Simulation summary

We ran DD-PBE0 on Cl on O's site in amorphous InGaZnO4 of low density (5.53 g/cm³) (at an O site originally bonded to Ga at 1.86 Å, Zn at 1.94 Å, In at 2.32 Å, In at 2.40 Å) (remark: a learned potential made the glass; not checked against measurements; one site in one model; the ion has left its site, so it's more like an interstitial near a neutral vacancy; includes a lasting rearrangement of the glass; a lower form of another sort isn't counted) and found that its (+/−) charge transition level below the CBM is 0.22 eV.
When substitutional N at the O site in a-InGaZnO with In:Ga:Zn = 3:1:2 (oxygen site, original nearest neighbors: Ga 1.95 Å, In 2.08 Å, In 2.19 Å, In 2.27 Å) is calculated with HISS (remark: a learned potential made the glass; not checked against measurements, and a related check on crystals missed; a single hole may be bound too weakly; one site in one model), the (+/0) charge transition level below the CBM is 0.58 eV, the (0/−) charge transition level below the CBM is 1.33 eV, the (+/0) charge transition level above the VBM is 2.60 eV and the (0/−) charge transition level above the VBM is 1.85 eV.
We ran r2SCAN meta-GGA on F on O's site in amorphous In-Ga-Zn oxide (In:Ga:Zn = 1:3:2) (at an O site originally bonded to Ga at 1.82 Å, Ga at 1.88 Å, Zn at 1.94 Å) (remark: a learned potential made the glass; not checked against measurements; one site in one model; in a larger cell the conduction band may take its electrons; the ion has left its site, so it's more like an interstitial near a neutral vacancy) and found that its (+/−) charge transition level below the CBM is -0.42 eV.
When the F-for-O substitution in amorphous In-Ga oxide with 1 In to every 2 Ga (at an O site with original bond lengths of 1.94 and 1.97 Å (Ga–O) and 2.19 Å (In–O)) is calculated with HSE06 (relaxed in HSE06) (remark: a learned potential made the glass; not checked against measurements; one site in one model; includes a lasting rearrangement of the glass), the (+/−) charge transition level below the CBM is -0.90 eV.
When single hydrogen atom at an oxygen vacancy site in amorphous In-Ga-Zn oxide, cation ratio In:Ga:Zn = 1:1:2 (site average) is calculated with r2SCAN meta-GGA (remark: a learned potential made the glass; not checked against measurements; the RPA puts such levels lower in energy; some of its traps are shallow in r2SCAN, and may ionise in a larger cell), the (+/−) charge transition level below the CBM is -0.76 eV and the depth of the ε(+1/-1) transition level below the CBM, after any downhill hop at each charge is -0.89 eV.
When O-site vacancy in amorphous quaternary In–Ga–Zn–O, In:Ga:Zn = 2:3:1 (174-atom cell, configuration 5) is calculated with HSE06 hybrid DFT (remark: a learned potential made the glass; not checked against measurements; the RPA puts such levels lower in energy), the CTL (+2/0) depth from the CBM, most stable site at each charge is -0.31 eV.
We ran HISS on F on O's site in amorphous Ga-Zn oxide (Ga:Zn = 1:5) (at an O site originally bonded to Zn at 1.90 Å, Zn at 1.95 Å, Zn at 1.99 Å, Zn at 2.06 Å) (remark: a learned potential made the glass; not checked against measurements; one site in one model; includes a lasting rearrangement of the glass) and found that its (+/−) charge transition level below the CBM is -0.03 eV.
We ran r2SCAN meta-GGA on self-trapped holes (a peroxide at charge +2) in amorphous In-Ga-Zn oxide (In:Ga:Zn = 1:2:1) (mean over sites at the top of the valence band) (remark: a learned potential made the glass; not checked against measurements, and a related check on crystals missed) and found that its (2+/0) charge transition level below the CBM is 1.60 eV and its (2+/0) charge transition level above the VBM is -0.03 eV.
When interstitial oxygen in amorphous indium gallium zinc oxide (In:Ga:Zn = 2:1:1) (site with a peroxide configuration at q = 0, O–Ga = 2.05 Å and O–In = 2.49, 2.60 Å on one O, O–In = 2.15, 2.21 Å on the other) is calculated with HSE06 (relaxed in HSE06) (remark: a learned potential made the glass; not checked against measurements, and a related check on crystals missed; one site in one model), the (−/2−) charge transition level below the CBM is 1.52 eV and the (−/2−) charge transition level above the VBM is 0.90 eV.
When interstitial O in amorphous In-Ga-O with an In/Ga atomic ratio of 3/1 (at a site where it relaxes in charge state 0 to a peroxide ion, with O–In bonds of 2.13, 2.32 and 2.38 Å on one O and 2.14 and 2.15 Å on the other) is calculated with HISS (remark: a learned potential made the glass; not checked against measurements, and a related check on crystals missed; a single hole may be bound too weakly; one site in one model; includes a lasting rearrangement of the glass), the (0/−) charge transition level below the CBM is 1.12 eV, the (−/2−) charge transition level below the CBM is 1.62 eV, the (0/−) charge transition level above the VBM is 2.13 eV and the (−/2−) charge transition level above the VBM is 1.62 eV.
When a peroxide defect (q = +2) formed by hole self-trapping in amorphous Ga-Zn oxide with Ga:Zn = 1:1 (localized within a few Å of an O site at the valence band maximum, originally coordinated by one Ga (1.81 Å) and two Zn (1.88, 1.96 Å)) is calculated with DD-PBE0 (remark: a learned potential made the glass; not checked against measurements, and a related check on crystals missed; one site in one model; includes a lasting rearrangement of the glass), the (2+/0) charge transition level below the CBM is 2.86 eV and the (2+/0) charge transition level above the VBM is 1.58 eV.
When substitutional N at the O site in a-InGaZnO with In:Ga:Zn = 10:1:1 (site average) is calculated with DD-PBE0 (remark: a learned potential made the glass; not checked against measurements, and a related check on crystals missed), the (+/−) charge transition level below the CBM is 0.70 eV and the (+/−) charge transition level above the VBM is 2.04 eV.
When C on B's site beside C on N's site in free-standing monolayer h-BN is calculated with HSE06 hybrid DFT (remark: the conduction band edge is a weakly bound state; such values missed their lab check), the (+/0) charge transition level below the CBM is 5.70 eV.
We ran HSE06 hybrid DFT on molecular O2 at an interstitial site in a-In-Zn-O (In:Zn atomic ratio 2:1) (at a site beside a void where it rests at charge 0 as a triplet O2 molecule, with O bonded to Zn at 2.20 Å, and O bonded to Zn at 2.22 Å) (remark: a learned potential made the glass; not checked against measurements, and a related check on crystals missed; one site in one model; includes a lasting rearrangement of the glass) and found that its (0/−) charge transition level below the CBM is 0.79 eV and its (−/2−) charge transition level below the CBM is 0.73 eV.
We ran HSE06 (relaxed in HSE06) on substitutional N at the O site in a-InGaZnO with In:Ga:Zn = 4:2:3 (site average) (remark: a learned potential made the glass; not checked against measurements, and a related check on crystals missed; the RPA puts such levels lower in energy) and found that its (+/−) charge transition level below the CBM is 0.78 eV.
We ran r2SCAN meta-GGA on interstitial oxygen in amorphous indium gallium zinc oxide (In:Ga:Zn = 2:1:2) (site with a peroxo group for q = 0, binding Zn (1.95 Å) and In (2.14 Å) through one O, and two In (2.17, 2.34 Å) through the other) (remark: a learned potential made the glass; not checked against measurements, and a related check on crystals missed; the RPA puts such levels lower in energy; one site in one model) and found that its (0/2−) charge transition level below the CBM is 0.46 eV.